Calculations on WTeSe (No. 186) with r2SCAN meta-GGA yield a volume per atom of 24.1 A^3/atom.
With HSE06 hybrid DFT, we obtain for ordered VSe$_{0.75}$S$_{0.25}$ (No. 187) a calculated minimum vertical gap between the valence and conduction bands of 2.77 eV and a calculated band gap with SOC of 2.43 eV.
Calculations on the In$_3$SbS$_2$ (1 1 1) surface (No. 31) with r2SCAN+rVV10 yield a surface energy γ of 0.45 J m-2.
With r2SCAN meta-GGA, we obtain for Mn4Co4Ni4GeSi3 (P-43m) a mass density of 7.61 g/cm^3, an energy above the lowest-energy combination of other phases of 43 meV per atom, an atomization energy per atom of 4.68 eV per atom and a N(E$_F$) of 0.31 per eV per atom.
With r2SCAN meta-GGA, we obtain for the tetragonal lithium indium oxide (1 0 1) surface a surface energy γ of 0.93 J m-2.
Calculations on ZnAl$_2$SiN$_4$ (No. 31) with r2SCAN+rVV10 yield a formation enthalpy of -1.36 eV per atom.
With r2SCAN+U, we obtain for SrV5As4O17 (P4) (remark: the magnetic order is undecided) a net magnetic moment μ of 0.04 μB per atom.
Calculations on Zr$_2$TiSe$_2$ (No. 139) with r2SCAN+rVV10 yield a mass density of 6.21 g/cm^3, an atomization energy per atom of 5.65 eV per atom and a N(E$_F$) of 0.488 per eV per atom.
Calculations on MgMnSiO4 (Pnma) with r2SCAN+U yield a net magnetic moment μ of 0.00 μB per atom.
Calculations on BaTaSbO$_6$ (No. 149) with r2SCAN meta-GGA yield an electron self-trapping energy of 0.25 eV, a depth of the electron polaron state below the conduction band minimum of 1.41 eV and a small electron polaron binding energy on a metal or metalloid site of 0.25 eV.
Calculations on La2YTa3O12 (C2/c) with r2SCAN meta-GGA yield a net magnetic moment μ of 0.00 μB per atom.
With r2SCAN meta-GGA, we obtain for Cs2Ni3PdTe4 (C222) a rigidity modulus of 21 GPa and an elastic modulus (E) of 52 GPa.